DFT results

(0001) surface of ruthenium with every fcc hollow occupied by one hydrogen atom, C atom (in C2H2F3O2; bonded to H, 2 O and C) of reacted CF3COOH (turned into C2H2F3O2 (with H from the slab, on Ru)), coverage 0.99 × 10¹⁴ cm⁻²
functional: r²SCAN ΔSCF on r²SCAN+rVV10 geometries
remark: its lab check passed, but had no case like this; other products may be lower
core-level C 1s binding energy (from the Fermi level, calibrated to one measured line): 288.00 eV

β-Si3N4(0001) with 6.0 NH2 and 6.0 NH per nm², C atom (in CO; bonded to O, and to N and Si of the surface) of reacted CO (turned into CH2NO (with NH2 from the slab, on Si)), coverage 0.67 per nm²
functional: r²SCAN ΔSCF on r²SCAN+rVV10 geometries
remark: its lab check passed, but had no case like this; other products may be lower; less sure, as electrons probably drifted into a level that the hole pulls down
core-level C 1s binding energy (from the vacuum level of the adsorbate-free surface, calibrated to one measured line): 290.84 eV

TiO2(001) (anatase, hydroxylated, terminal OH at 4.7 nm⁻²), C atom (bonded to 3 H and C; 2.2 Å above the adsorbate-free surface's top heavy atom) of intact adsorbed iPrOH, coverage 0.78 × 10¹⁴ cm⁻²
functional: r²SCAN ΔSCF on r²SCAN+rVV10 geometries
remark: the real surface's full reconstruction is left out
core-level C 1s binding energy (from the vacuum level of the adsorbate-free surface, calibrated to one measured line): 290.29 eV

(0001) face of wurtzite-structure ZnO after hydroxylation, carrying 5.6 OH bridges per nm², C atom (in C2H5S; bonded to 3 H and C) of the adsorbed product of the step OH* + EtSH → SEt* + H2O, coverage 0.92 × 10¹⁴ cm⁻²
functional: HSE06 ΔSCF on r²SCAN+rVV10 geometries
remark: its lab check passed, but had no case like this; the slab has an unscreened polarization field; the slab's own field lowers the top's lines by roughly 0.2 eV against the substrate's; the product may have lower forms
core-level C 1s binding energy (from the vacuum level of the adsorbate-free surface, calibrated to one measured line): 288.86 eV

clean (10-10)-oriented AlN surface, C atom (in C2H5S; bonded to 2 H, C and S) of reacted EtSH (split into C2H5S (on Al) and H (on N)), coverage 1.08 × 10¹⁴ cm⁻²
functional: HSE06 ΔSCF on r²SCAN+rVV10 geometries
remark: its lab check passed, but had no case like this; other products may be lower
core-level C 1s binding energy (from the vacuum level of the adsorbate-free surface, calibrated to one measured line): 289.86 eV

Si(100)-(2×1) with two Cl atoms per dimer, one at each end, C atom (in C2H4; bonded to 2 H and C, and to Si of the surface; one of 2 alike) of reacted C2H4 (inserted into a surface Si-Si bond), coverage 0.85 × 10¹⁴ cm⁻²
functional: r²SCAN ΔSCF on r²SCAN+rVV10 geometries
remark: other products may be lower
core-level C 1s binding energy (from the vacuum level of the adsorbate-free surface, calibrated to one measured line): 289.50 eV

clean (100)-oriented TiN surface, C atom (bonded to H and 2 C, and to Ti of the surface) of intact adsorbed CoCp(CO)2, coverage 0.86 × 10¹⁴ cm⁻²
functional: RPBE ΔSCF on r²SCAN+rVV10 geometries
remark: its lab check passed, but had no case like this; partly dissociated, with a bond stretched by over 18%
core-level C 1s binding energy (from the Fermi level, calibrated to one measured line): 283.86 eV

dehydrated a-SiO2 (strained, exposed Si sites, 1.4 free OH nm⁻²), C atom (in C3H9HfO3; bonded to 3 H and O; C-O 1.45 Å) of reacted Hf(OMe)4 (split into C3H9HfO3 (on O and Si) and CH3O (on Si)), coverage 0.69 × 10¹⁴ cm⁻²
functional: HSE06 ΔSCF on r²SCAN+rVV10 geometries
remark: its lab check passed, but had no case like this; one small patch, and a learned potential made the glass; the surface is metastable, as it has a lower form; other products may be lower
core-level C 1s binding energy (from the vacuum level of the adsorbate-free surface, calibrated to one measured line): 292.84 eV

gaseous 1-methoxy-2-methyl-2-propanol (Hmmp), C atom (bonded to 3 H and C; one of 2 alike), isolated molecule
functional: HSE06 ΔSCF on r²SCAN+rVV10 geometries
core-level C 1s binding energy (from the vacuum level, calibrated to one measured line): 290.32 eV
core-level C 1s binding-energy shift (relative to C bonded to 4 H in gaseous CH4): -0.52 eV

clean a-InGaZnO4 slab, C atom (bonded to H, O and 2 C) of intact adsorbed AlMe2(OiPr), coverage 0.86 × 10¹⁴ cm⁻²
functional: HSE06 ΔSCF on r²SCAN+rVV10 geometries
remark: its lab check passed, but had no case like this; one small patch, and a learned potential made the glass
core-level C 1s binding energy (from the vacuum level of the adsorbate-free surface, calibrated to one measured line): 292.12 eV

pristine monoclinic HfO2(-111), C atom (bonded to 2 H, C and Ga; C-C 1.53 Å, C-Ga 2.00 Å) of intact adsorbed GaEt3, coverage 0.76 × 10¹⁴ cm⁻²
functional: HSE06 ΔSCF on r²SCAN+rVV10 geometries
remark: its lab check passed, but had no case like this
core-level C 1s binding energy (from the vacuum level of the adsorbate-free surface, calibrated to one measured line): 288.72 eV

amorphous Al2O3 with a surface OH density of 7.2 nm⁻², C atom (in C2F3O2; bonded to 3 F and C) of reacted CF3COOH (split into C2F3O2 (on Al) and H (on O)), coverage 0.90 × 10¹⁴ cm⁻²
functional: HSE06 ΔSCF on r²SCAN+rVV10 geometries
remark: its lab check passed, but had no case like this; one small patch, and a learned potential made the glass; the surface is metastable, as it has a lower form; other products may be lower
core-level C 1s binding energy (from the vacuum level of the adsorbate-free surface, calibrated to one measured line): 298.03 eV